Within PBE+D3(BJ), a (11-20)-oriented surface of PbBaH6 (R-3m) (3.6 Å thin film) (remark: doubtful: it includes the strain energy of another functional's geometry) is found to have a surface energy γ of 0.37 J m-2.
The (11-20) surface of Ga2NP (P3m1) (7.0 Å film) was studied in PBE (remark: doubtful: it includes the strain energy of another functional's geometry), where its surface energy γ equals 0.33 J m-2.
Within SevenNet-0 (machine-learned potential), the (100) surface of WMo (Cmmm) (7.9 Å film) is found to have a surface energy γ of 4.49 J m-2.
The (100) surface of RuCoSi2 (P21) (4.6 Å film) was studied in PBE, where its surface energy γ equals 2.40 J m-2.
A (11-20)-oriented surface of InAlGaN3 (P3m1) (9.1 Å thin film) was studied in PBEsol, where its surface energy γ equals 1.68 J m-2.
A (010)-oriented surface of In5NP3As (Imm2) (6.1 Å thin film) was studied in PET-OMat-S (machine-learned potential), where its surface energy γ equals 0.62 J m-2.
Within PBEsol, a (010)-oriented surface of Sn8AuNi (C222) (17.1 Å thin film) (remark: doubtful: it includes the strain energy of another functional's geometry) is found to have a surface energy γ of 0.57 J m-2.
A (100)-oriented surface of Co4Fe (C2/m) (7.1 Å thin film) was studied in MEAM (force field), where its surface energy γ equals 2.14 J m-2.
Within PBE+D3(BJ), the (110) surface of zinc-blende InP (F-43m) (10.4 Å film) is found to have a surface energy γ of 0.84 J m-2. Experimentally, it has a surface energy of 0.86 J/m² ((110) face, fracture surface energy).
Within PET-OMAD-S (machine-learned potential), the (100) surface of In3PAsSb (Imm2) (6.5 Å film) is found to have a surface energy γ of 0.54 J m-2.
A (100)-oriented surface of NiPtW (Imm2) (6.8 Å thin film) was studied in LDA (remark: doubtful: it includes the strain energy of another functional's geometry), where its surface energy γ equals 3.15 J m-2.
Within PBEsol, a (110)-oriented surface of NaC (sodium carbide) (I41/acd) (11.9 Å thin film) is found to have a surface energy γ of 0.46 J m-2.
A (001)-oriented surface of orthorhombic chromium monoboride (4.4 Å thin film) was studied in PBE (remark: doubtful), where its surface energy γ equals 3.97 J m-2.
A (110)-oriented surface of AlN (aluminum nitride) (F-43m) (9.3 Å thin film) was studied in PBE, where its surface energy γ equals 2.22 J m-2.
The (11-20) surface of LiScS2 (R-3m) (3.7 Å film) was studied in PBEsol (remark: doubtful: it includes the strain energy of another functional's geometry), where its surface energy γ equals 0.71 J m-2.
Within PBEsol, a (111)-oriented surface of Sn3Y (Pm-3m) (10.6 Å thin film) (remark: doubtful: it includes the strain energy of another functional's geometry) is found to have a surface energy γ of 0.44 J m-2.